Task: estimate the PET-MAD-S 1.6+D3(BJ) (machine-learned potential) result for rutile tin dioxide (P4₂/mnm) (biaxially strained by +1.5% in the (110) plane, cell otherwise fixed).
Answer: wavenumber of the lowest-lying optical phonon at the Brillouin zone centre (negative if imaginary) 130.6 cm⁻¹

Task: estimate the DFT-PBE result for In3GaAs2Bi2 (R3m).
Answer: wavenumber of the lowest-lying optical phonon at the Brillouin zone centre (negative if imaginary) 23.78 cm⁻¹

Task: estimate the Tersoff (force field) result for zinc-blende GaAs (F-43m) (-1% biaxial strain in the (110) plane).
Answer: wavenumber of the lowest-lying optical phonon at the Brillouin zone centre (negative if imaginary) 353.2 cm⁻¹

Task: estimate the DFT-PBEsol result for niobium arsenide (NbAs) (I4₁md) (at the lattice parameters of NbP).
Answer: wavenumber of the lowest-lying optical phonon at the Brillouin zone centre (negative if imaginary) 166.6 cm⁻¹

Task: estimate the DFT-PBE result for SrCd₂As₂ (P-3m1) (at the lattice parameters of SrCd₂P₂).
Answer: wavenumber of the lowest-lying optical phonon at the Brillouin zone centre (negative if imaginary) 65.72 cm⁻¹

Task: estimate the DFT-PBEsol result for Ba2ZrTiO6 (Fm-3m) (+1.5% biaxial strain in the (001) plane, other dimensions held).
Answer: wavenumber of the lowest-lying optical phonon at the Brillouin zone centre (negative if imaginary) -36.08 cm⁻¹, mean electronic dielectric constant ε∞ 5.710, n∞ (orientational average) 2.390 and Δn (ne − no) 0.009

Task: estimate the SevenNet-l3i5+D3(BJ) (machine-learned potential) result for InGa₃Se₃S (P3m1).
Answer: wavenumber of the lowest-lying optical phonon at the Brillouin zone centre (negative if imaginary) 14.91 cm⁻¹

Task: estimate the CHGNet 0.3.0+D3(BJ) (machine-learned potential) result for Li₂TaPO₆ (R3).
Answer: wavenumber of the lowest-lying optical phonon at the Brillouin zone centre (negative if imaginary) 151.9 cm⁻¹